formula, symmetry, case, method, result, lab value
MgAg2SiS4, I-42m, -, GGA-PBEsol, B0 68 GPa, -
AgZn2AlO4, I-42m, -, SevenNet-l3i5+D3(BJ) (machine-learned potential), isotropic shear modulus μ (Hill approximation) 27.32 GPa; VRH-averaged elastic modulus E 76.31 GPa; elastic tensor component C11 162.2 GPa; elastic tensor component C12 123.5 GPa; elastic tensor component C13 110.1 GPa; elastic tensor component C33 123.0 GPa, -
Cu2Ga2GeO6, C2/m, at 9 GPa, r2SCAN meta-GGA, min. optical phonon freq. at Γ (imag. as negative) 84.64 cm^-1, -
KIrSe2, R3m, -, GGA-PBEsol, volume 22.7 Å³/atom, -
Ba8Zn3Cd, C2/m, -, PET-MAD-S 1.6 (machine-learned potential), volume 43.9 Å³/atom, -
Pb4SnTe5, I4/mmm, -, GFN1-xTB (tight binding), elastic tensor component C44 15.05 GPa; polycrystalline Poisson's ratio ν (Hill average) 0.279; longitudinal wave speed cL in a polycrystal 4.265 km s⁻¹; S-wave velocity of the polycrystalline material 2.360 km s⁻¹; elastic Debye temperature θD 254.3 K, -
InPO4, C222_1, -, HSE12s, computed band gap 5.37 eV, "InPO4 (orthorhombic, Cmcm): band gap 4.5 eV"
AlTe, Fm-3m, +0.75% axial strain in the [001] direction, GGA-PBEsol, DOS near EF (about ±0.2 eV) 0.439 states/eV per atom; Fermi velocity averaged over the Fermi surface 9.952 10⁵ m/s; strain energy per atom 0.347 meV/atom; uniaxial stress (tension positive) 0.712 GPa, -